{"formula": "F on O's site in amorphous In-Ga-Zn oxide (In:Ga:Zn = 4:2:3)", "case": "mean over sites, Fermi level at the conduction band minimum, against ½F2 and ½O2", "xc": "r2SCAN", "remark": "a learned potential made the glass; not checked against measurements; some of its traps are shallow in r2SCAN, and may ionise in a larger cell", "energy required to form the defect in charge state -1 [eV]": 0.69}
{"formula": "N on O's site in amorphous In-Ga-Zn oxide (In:Ga:Zn = 2:3:1)", "case": "at an O site originally bonded to Ga at 1.83 Å, In at 2.01 Å, In at 2.33 Å, Fermi level at the conduction band minimum, against ½N2 and ½O2", "xc": "HSE06", "remark": "a learned potential made the glass; not checked against measurements, and a related check on crystals missed; a single hole may be bound too weakly; one site in one model", "energy required to form the defect in charge state 0 [eV]": 4.49}
{"formula": "adsorbed CH3CC on Al/Sc-terminated Al3Sc(111)", "xc": "optB88-vdW//rev-vdW-DF2", "remark": "the same calculation in rev-vdW-DF2 missed its lab check", "formation energy referenced to gas-phase CH4 and H2 [eV]": 3.27}
{"formula": "interstitial O in amorphous Ga-Zn-O with an Ga/Zn atomic ratio of 1/2", "case": "where the defect of charge 0 is a peroxide species, first O coordinated to Ga at 1.90 Å and Zn at 2.08 Å, second to Zn at 1.92 and 1.98 Å, E_F at the bottom of the conduction band, with respect to 1/2 O2", "xc": "HSE06 (relaxed in HSE06)", "remark": "a learned potential made the glass; not checked against measurements, and a related check on crystals missed; one site in one model", "energy required to form the defect in charge state 0 [eV]": 0.40, "energy required to form the defect in charge state -2 [eV]": -1.74}
{"formula": "molecular O2 at an interstitial site in a-InGaZnO4 generated with a cooling rate of 270 K/ps", "case": "at a void-edge site hosting molecular O2 (S = 1) at q = 0, neither O coordinated to a metal, E_F = E_C, O2 gas reference", "xc": "DD-PBE0", "remark": "a learned potential made the glass; not checked against measurements, and a related check on crystals missed; without dispersion; one site in one model", "energy required to form the defect in charge state 0 [eV]": 0.48}
{"formula": "CH3NHCH2/W(110)", "xc": "optB88-vdW//rev-vdW-DF2", "remark": "the same calculation in rev-vdW-DF2 missed its lab check", "E_form (ref. CH4(g), NH3(g), H2(g)) [eV]": 0.52}
{"formula": "CH3CH2C* on Si-terminated TiSi(210) (cell axes b < c < a)", "xc": "RPBE//rev-vdW-DF2", "remark": "the same calculation in rev-vdW-DF2 missed its lab check", "formation energy referenced to gas-phase CH4 and H2 [eV]": 3.24}
{"formula": "Al(EtCp)Cl adsorbed on Al/Ni-terminated NiAl(110)", "xc": "optB88-vdW//rev-vdW-DF2", "remark": "the same calculation in rev-vdW-DF2 missed its lab check", "ΔE_form (ref. Al(s), CH4(g), HCl(g), H2(g)) [eV]": 3.99}